1. largely disordered BaCr on amorphous HfSiO4 with 2 O/nm² between them: DFT-r2SCAN (remark: a learned potential made the glass) work function of the parted electrode 2.317 eV, unrelaxed work of separation 2.525 J/m²
2. crystalline AlRe/amorphous hafnium oxide stack: DFT-r2SCAN (remark: a learned potential made the glass) work function of the parted electrode 4.518 eV, unrelaxed work of separation 2.213 J/m²
3. crystalline Ti3Mo on amorphous HfO2 with 7 O/nm² between them: DFT-r2SCAN (remark: a learned potential made the glass) work function of the parted electrode 4.199 eV, unrelaxed work of separation 2.970 J/m²
4. crystalline Nb₃TaC₄/amorphous hafnium oxide stack, with 7 O/nm² at the interface: DFT-r2SCAN (remark: a learned potential made the glass) work function of the parted electrode 5.369 eV
5. largely disordered titanium trialuminide/amorphous alumina stack, with 7 O/nm² at the interface: DFT-r2SCAN (remark: a learned potential made the glass) work function of the parted electrode 4.368 eV
6. crystalline Ru3Cd on amorphous HfO2 with 4.5 O/nm² between them: DFT-r2SCAN (remark: a learned potential made the glass) work function of the parted electrode 5.427 eV, unrelaxed work of separation 1.912 J/m²
7. crystalline Hf₃AlC₄/amorphous alumina stack, with 7 O/nm² at the interface: DFT-r2SCAN (remark: a learned potential made the glass) work function of the parted electrode 4.871 eV
8. Ir₃Ta/amorphous zirconia stack: DFT-r2SCAN (remark: a learned potential made the glass) work function of the parted electrode 4.598 eV, unrelaxed work of separation 2.766 J/m²